Calculated properties

[HSE06 on r2SCAN geometries] a-InGaO (In:Ga = 3:1), In atom (bonded to 5 O at 2.10 to 2.24 Å), defect-free, quenched sample 7 (remark: such values missed their lab check, which had only other elements; a learned potential made the glass; the sign means little, as η is near 1): nuclear quadrupole interaction constant C_Q(¹¹⁵In) = -254 MHz